Calculated properties

compound; symmetry; system; functional; result
tetragonal CaPd2Zn2; I4/mmm; -; PET-OMat-S (machine-learned potential); lowest optical phonon at the zone centre (negative if imaginary) 78.24 cm⁻¹
rhombohedral Cd2Zn3S4Se; R3m; -; Stillinger-Weber (force field); lowest optical phonon at the zone centre (negative if imaginary) 49.97 cm⁻¹
tetragonal CuPO4; I-4; -; DFT-PBEsol; "lowest optical phonon at the zone centre (negative if imaginary) 180.8 cm⁻¹; mean lattice thermal conductivity at 300 K 10.00 W/(m K); lattice thermal conductivity across the c axis at 300 K 12.99 W/(m K); lattice thermal conductivity along the c axis at 300 K 4.030 W/(m K); mean lattice thermal conductivity at 300 K with a single isotope of each element 10.04 W/(m K)"
orthorhombic MgZr2O5; Cmcm; -; PET-MAD-S 1.6 (machine-learned potential); "lowest optical phonon at the zone centre (negative if imaginary) 85.44 cm⁻¹; mean lattice thermal conductivity at 300 K 9.395 W/(m K); mean lattice thermal conductivity at 300 K with a single isotope of each element 9.476 W/(m K)"
orthorhombic MgHgTe2; Pmn21; -; DFT-PBEsol; lowest optical phonon at the zone centre (negative if imaginary) 18.68 cm⁻¹
monoclinic RbVBr6; C2/m; -; DFT-PBEsol; lowest optical phonon at the zone centre (negative if imaginary) 25.04 cm⁻¹
monoclinic Rb4HClBr2; P2/m; -3% uniaxial strain along [001], other dimensions held; DFT-HSE06; lowest optical phonon at the zone centre (negative if imaginary) 34.43 cm⁻¹
NiAs-type IrSn; -; -; DFT-HSE06; lowest optical phonon at the zone centre (negative if imaginary) 106.9 cm⁻¹
rhombohedral barium tetrathiophosphate; R-3m; -; r2SCAN+D3(BJ)-ATM; "lowest optical phonon at the zone centre (negative if imaginary) -31.32 cm⁻¹; mean electronic relative permittivity 5.079; long-wavelength refractive index (mean over directions) 2.254; birefringence (extraordinary less ordinary index) -0.072"
Ga2Al3P4As; Imm2; -1.2% biaxial strain in the (010) plane; DFT-r2SCAN; "lowest optical phonon at the zone centre (negative if imaginary) 81.44 cm⁻¹; mean electronic relative permittivity 8.251; long-wavelength refractive index (mean over directions) 2.873"
carbon dioxide-I; -; -; DFT (LDA); lowest optical phonon at the zone centre (negative if imaginary) 81.05 cm⁻¹
hexagonal YNi3Cu2; P6/mmm; -; DFT-r2SCAN; lowest optical phonon at the zone centre (negative if imaginary) 62.66 cm⁻¹
tetragonal ZrIn3; I4/mmm; -1.2% biaxial strain in the (001) plane; DFT-r2SCAN; lowest optical phonon at the zone centre (negative if imaginary) 77.36 cm⁻¹
tetragonal Ca8Cu3Ag; P422; -; PET-MAD-S 1.6 (machine-learned potential); lowest optical phonon at the zone centre (negative if imaginary) -64.05 cm⁻¹
HgMoO4; C2/c; -2.4% biaxial strain in the (100) plane; DFT-PBEsol; "lowest optical phonon at the zone centre (negative if imaginary) 63.68 cm⁻¹; mean electronic relative permittivity 5.730; long-wavelength refractive index (mean over directions) 2.394"
orthorhombic Ag4Al; Immm; at 15 GPa; DFT-HSE06; lowest optical phonon at the zone centre (negative if imaginary) 76.66 cm⁻¹
Sc6Sb2PS3; C2/m; on the lattice of Sc6As2PS3; PET-OMAD-S (machine-learned potential); lowest optical phonon at the zone centre (negative if imaginary) 79.05 cm⁻¹
monoclinic CoCuAl5; Cm; -; DFT-PBEsol; "lowest optical phonon at the zone centre (negative if imaginary) 96.24 cm⁻¹; electron-phonon coupling constant λ 0.452; electrons' mean free path at 300 K 6.727 nm"
monoclinic Li2LaYSe4; P2/m; -; DFT-PBEsol; "lowest optical phonon at the zone centre (negative if imaginary) 49.05 cm⁻¹; mean electronic relative permittivity 7.119; long-wavelength refractive index (mean over directions) 2.668"
monoclinic NiW3B4; Cm; +5.4% shear strain between [100] and [010]; MACE-MPA-0 (machine-learned potential); lowest optical phonon at the zone centre (negative if imaginary) 72.53 cm⁻¹
trigonal GaAl3N3As; P3m1; -; r2SCAN+rVV10; lowest optical phonon at the zone centre (negative if imaginary) 43.16 cm⁻¹
cubic LiZrPdIn; F-43m; -; PET-OMAD-S (machine-learned potential); "lowest optical phonon at the zone centre (negative if imaginary) 152.1 cm⁻¹; mean lattice thermal conductivity at 300 K 6.044 W/(m K); mean lattice thermal conductivity at 300 K with a single isotope of each element 6.232 W/(m K)"
cubic BaSrNb2O6; Fm-3m; at 7.5 GPa; AM05; lowest optical phonon at the zone centre (negative if imaginary) 82.57 cm⁻¹
Sn5Si7; Cm; at 3 GPa; DFT-r2SCAN; lowest optical phonon at the zone centre (negative if imaginary) -31.80 cm⁻¹